Computed values

CCSD(T)//ωB97X-D3(BJ) run on gas-phase reaction HfCpCl3 + SiH(OSiH3)3 → HfHCpCl2 + SiCl(OSiH3)3, second reactant: a molecular model of a hydride; surface modeled: silica (remark: not checked against measurements) finished: reaction enthalpy at 298 K = 87.7 kJ/mol